Compound	Symmetry	System	Theory	Remark	Result
orthorhombic TiWO<sub>5</sub> (titanium tungsten oxide)	#38	under biaxial strain of +1.2% in the (001) plane	r2SCAN	doubtful	N(E) within ~0.2 eV of E<sub>F</sub> 0.053 states/eV per atom
PtSi	Pm-3m	-	r2SCAN	-	N(E) within ~0.2 eV of E<sub>F</sub> 0.295 states/eV per atom; average band velocity magnitude at E<sub>F</sub> 10.69 10⁵ m/s